Within LDA, the neutral point defect Sn_{Ge} (6-fold site) in SnGe2N4 [No. 74] (28-atom cell, from the pure elements) (remark: doubtful: it includes the strain energy of another functional's geometry) is found to have a formation enthalpy of 0.32 eV. Within r²SCAN, the neutral point defect C_{i} in LuThAl6 [No. 187] (24-atom cell, from the pure elements) is found to have a formation enthalpy of 1.03 eV. A neutral S vacancy (site 1 of 3) in Nb2S3Se [P-6m2] (36-atom cell, from the pure elements) was studied in PET-OMat-S (machine-learned potential) (remark: doubtful: it includes the strain energy of another functional's geometry), where its formation enthalpy equals 2.65 eV. The neutral point defect V_{N} (next to 2 Sc and 4 Y) in Y2Sc2InN5 [No. 12] (30-atom cell, from the pure elements) was studied in PET-OMat-S (machine-learned potential), where its formation enthalpy equals 3.78 eV. The neutral point defect Se_{Mo} (site 3 of 4) in Mo4S3Se4Te [No. 156] (36-atom cell, from the pure elements) was studied in PET-OMat-S (machine-learned potential) (remark: doubtful: it includes the strain energy of another functional's geometry), where its formation enthalpy equals 5.02 eV. Within LDA, the neutral point defect H_{i} in diamond-cubic germanium [No. 227] (32-atom cell, from the pure elements) is found to have a formation enthalpy of 1.41 eV. Within GGA-PBE, the neutral point defect H_{i} in SnSi11 [No. 146] (24-atom cell, Si-rich) (remark: doubtful: it includes the strain energy of another functional's geometry) is found to have a formation enthalpy of 1.39 eV. Within PET-OMat-S (machine-learned potential), the neutral point defect N_{i} in marcasite-type ruthenium diantimonide (under +0.8% of biaxial strain in the (001) plane, 24-atom cell, Ru-rich) is found to have a formation enthalpy of 2.38 eV. The neutral point defect Pt_{Bi} in yttrium platinum bismuthide [No. 216] (24-atom cell, from the pure elements) was studied in WC (remark: doubtful: it includes the strain energy of another functional's geometry), where its formation enthalpy equals 1.75 eV. Within TPSS, the neutral point defect Ga_{Mn} in MnGa4 [No. 229] (30-atom cell, Mn-rich) (remark: doubtful: it includes the strain energy of another functional's geometry) is found to have a formation enthalpy of 3.56 eV. Within MACE-MPA-0 (machine-learned potential), the neutral point defect V_{Mg} in inverse spinel magnesium gallate [No. 74] (28-atom cell, from the pure elements) is found to have a formation enthalpy of 8.47 eV. A neutral Mg vacancy (6-fold site) in MgGeO3 [P1] (30-atom cell, from the pure elements) was studied in SevenNet-0 (machine-learned potential), where its formation enthalpy equals 7.11 eV. Within SevenNet-l3i5 (machine-learned potential), the neutral point defect V_{Si} in titanium orthosilicate [No. 216] (24-atom cell, from the pure elements) is found to have a formation enthalpy of 15.44 eV. The neutral point defect Li_{i} in rock salt lead(II) selenide [No. 225] (32-atom cell, Se-rich) was studied in GGA-PBE (remark: doubtful), where its formation enthalpy equals -0.79 eV. Within GGA-PBEsol, the neutral point defect V_{N} (site 2 of 2) in HfTaN2 [No. 38] (36-atom cell, from the pure elements) is found to have a formation enthalpy of 3.14 eV. Within rev-vdW-DF2, the neutral point defect V_{Zn} (14-fold site) in ScZn12 [No. 12] (26-atom cell, Zn-rich) (remark: doubtful: it includes the strain energy of another functional's geometry) is found to have a formation enthalpy of 0.71 eV. The neutral point defect V_{Ba} in dibarium nitride [No. 166] (36-atom cell, Ba-rich) was studied in GGA-PBEsol, where its formation enthalpy equals 0.95 eV. A neutral Ti vacancy in Ti2BSn [P63/mmc] (32-atom cell, from the pure elements) was studied in GGA-PBE (remark: doubtful: it includes the strain energy of another functional's geometry), where its formation enthalpy equals 5.15 eV. Within r²SCAN, the neutral point defect H_{i} in Ge4Si [No. 12] (30-atom cell, Si-rich) (remark: doubtful: it includes the strain energy of another functional's geometry) is found to have a formation enthalpy of 1.70 eV. Within PET-OMat-S (machine-learned potential), the neutral point defect V_{Al} (site 2 of 2) in lanthanum aluminum oxide [No. 63] (30-atom cell, from the pure elements) is found to have a formation enthalpy of 11.69 eV. The neutral point defect V_{W} in tungsten disulphide [No. 194] (24-atom cell, W-rich) was studied in GGA-PBE (remark: doubtful: it includes the strain energy of another functional's geometry), where its formation enthalpy equals 6.16 eV. Within LDA, the neutral point defect O_{i} in InGaNAs [No. 156] (36-atom cell, from the pure elements) (remark: doubtful: it includes the strain energy of another functional's geometry) is found to have a formation enthalpy of -1.08 eV. Within GGA-PBEsol, a neutral Mg-on-Ni antisite (3-fold site) in Mg3Ni20B6 [Fm-3m] (29-atom cell, from the pure elements) is found to have a formation enthalpy of 0.97 eV. Within GGA-PBEsol, the neutral point defect Li_{i} in Al7Te10 [No. 155] (34-atom cell, Te-rich) is found to have a formation enthalpy of -0.67 eV.